Computed values

rev-vdW-DF2 predicts that the band of the antisymmetric Hf-Cl stretch of Cl bonded to Hf (one mode per cell) at the reacting site before the step O-HfCl3* + tBuOH → O-HfCl2(OtBu)* + HCl (earlier: HfCl4 binds at O-H and loses Cl as HCl) on Q³ α-cristobalite SiO₂(101) surface (4.9 SiOH nm⁻²) (cell covering 1.6 square nanometres) has a mean bond distance of the stretching bonds of 2.373 Å.
PBEsol ΔSCF on r2SCAN+rVV10 geometries gives a C atom (bonded to H, 2 C and Pt; one of 4 alike) of intact adsorbed Pt(MeCp)Me3 on bare monoclinic HfO2(-111) (coverage 0.76 per nm²) (remark: not checked against measurements) a core-level C 1s binding-energy shift (relative to C bonded to H, 2 C and Pt in gaseous Pt(MeCp)Me3, a mean over 4 such atoms) of -0.07 eV.